{"compound": "O7Pb2Ta2", "space_group": "C2/m, monoclinic", "method": "hybrid DFT (HSE06)", "formation energy per atom [eV per atom]": -2.28}
{"compound": "In3Ga4AlN8", "space_group": "Pm", "method": "DFT (PBEsol)", "computed smallest valence-to-conduction band gap at the same k-point [eV]": 0.756}